DFT results

gas-phase ion-pair formation e⁻ + Ni(EtCp)F → Ni(EtCp)⁺ + F⁻ + e⁻
functional: r2SCAN-D4//ωB97X-D3(BJ)
remark: not checked against measurements; a ground state's spin is unsure
thermodynamic threshold (T = 0 K): 8.64 eV

a-InGaZnO4 with 6.9 OH/nm², reaction O-AlEt2* + H2O → O-AlEt(OH)* + C2H6 (co-reactant's ligand exchange; following O-H* + AlEt3 → O-AlEt2* + C2H6; the grafted Al is bonded to one O and one OH of the surface), surface cell area 1.16 nm²
functional: r2SCAN+rVV10
remark: one patch of a glass that a learned potential made; the reference surface relaxed to a lower form
ZPE correction to the activation barrier, relative to the adsorbed state: -0.09 eV
zero-point vibrational energy (ZPVE) correction to the TS energy, relative to the separated reactants: 0.03 eV
ZPE shift of the initial-state adsorption energy (before reaction): 0.12 eV
difference in zero-point energy between the separated products and the separated reactants (products minus reactants): 0.10 eV

reaction MoI4(g) + 3 SiH3CH3(g) → MoSi2(s) + SiI4(g) + 9/2 H2(g) + 3 CH3(g)
functional: r2SCAN+rVV10//rev-vdW-DF2
remark: this method missed its lab check, putting depositions too far uphill
reaction energy (electronic): 3.02 eV
Gibbs free energy of reaction at 200 °C and 1 bar partial pressure of each gas: 0.20 eV
Gibbs free energy of reaction at 300 °C and 1 bar partial pressure of each gas: -0.29 eV
Gibbs free energy of reaction at 400 °C and 1 bar partial pressure of each gas: -0.79 eV

gas-phase dissociative electron attachment e⁻ + PH2(NHtBu) → PH(NHtBu)⁻ + H
functional: CCSD(T)//ωB97X-D3(BJ)
remark: not checked against measurements
thermodynamic threshold (T = 0 K): 2.44 eV

H impurity at the Sigma 3 (112) symmetric tilt boundary about [1-10] in bcc W, area per solute atom of 0.74 nm²
functional: r2SCAN
remark: not checked against measurements
surface segregation energy from an interstitial site in bulk W, solute at its most stable site on either fracture surface (negative if bound): -2.01 eV

F-terminated α-quartz SiO2(0001) (9.7 F/nm²), etch step (*O)SiF3 + HF(g) → *OH + SiF4(g) (HF breaking the last Si-O back bond; once the site has reacted with 1 HF), 1.44 nm² supercell
functional: RPBE//r2SCAN+rVV10
remark: not checked against measurements
initial-state adsorption energy Ead (negative for binding): -0.01 eV
ΔE (separated reactants → separated products): -0.73 eV
reaction energy from separated reactants to adsorbed products: -0.54 eV
energy required to desorb the volatile reaction product: -0.19 eV

a 5-atom Nb cluster on monolayer MoS2, lowest flat-lying form
functional: r2SCAN+rVV10
smallest Nb-Nb separation within the cluster: 2.61 Å
min. distance to a surface sulfur atom: 2.32 Å
cluster net charge from Bader analysis: 3.76 e
μ_spin(cluster), Hirshfeld: 1.0 μB
adhesion energy from a single-point free-cluster reference at the supported geometry (positive if bound): 9.68 eV

a-InGaZnO (In:Ga:Zn = 1:1:4), O atom (bonded to 4 Zn; 3.37 Å from the defect) at interstitial H (charge -1; as H on metal; nearest metals Zn at 1.6 Å, Zn at 1.9 Å, Zn at 2.6 Å, Zn at 2.8 Å and Zn at 2.9 Å)
functional: r2SCAN
remark: such values missed their lab check; a learned potential made the glass; usually not the lowest form at this charge; includes a lasting rearrangement of the glass
¹⁷O quadrupole coupling C_Q (eQV_zz/h): 3.00 MHz
electric-field-gradient (EFG) asymmetry η: 0.55

Si–O bond scission in aqueous Si(OH)3-OSi(OH)3, a molecular model of SiO2, by H2O with the aid of H3PO4, plus 3 explicit H2O, etchant conc. 1 M, proceeding associatively on a path other than the lowest found
functional: r2SCAN-D4/SMD//B3LYP-D4
remark: this method missed its lab check
largest free energy barrier at 25 °C measured from the reactants or any preceding minimum: 89.2 kJ mol⁻¹

diamond cubic Si, O_i–S_Si, charge 0, Cs symmetry, local vibrational mode: the highest of 2, an asymmetric Si-O-Si stretch
functional: r2SCAN
kinetic energy distribution (KED) fraction for the O atom in the defect: 0.79
kinetic energy fraction of the mode localized on a Si neighbor at 1.65 Å from the defect O: 0.15
kinetic energy fraction of the mode localized on a Si neighbor at 1.70 Å from the defect O: 0.06
displacement angle θ relative to ⟨110⟩ (defect O): 6 °

pseudomorphic Pt on bare TaC(100)
functional: PBEsol
remark: the same calculation in r2SCAN+rVV10 missed its lab check on wetting; the program warned about an electronic state
binding energy per atom of the first monolayer relative to free atoms (positive = bound): 5.91 eV

interstitial Na in organosilicate glass (SiCOH) with a methyl-to-Si ratio of 1, net charge +1, mean of the cells
functional: r2SCAN
remark: the glass is a bond-switching model
Bader charge of Na at the highest-energy point of the migration path: 0.91 e
M_tot at the migration TS: 0 μB
dNN(Na) at the migration transition state: 2.25 Å
saddle-point strain energy of the amorphous network during migration: 0.41 eV